{"compound": "In₂BiSb", "space_group": "I4̄2d, no. 122", "method": "r2SCAN+rVV10", "density ρ [g/cc]": 6.42, "E_hull (compound itself excluded from the hull) [meV per atom]": 2, "crystal binding energy relative to isolated atoms [eV per atom]": 2.78, "N(EF) [per eV per atom]": 0.00}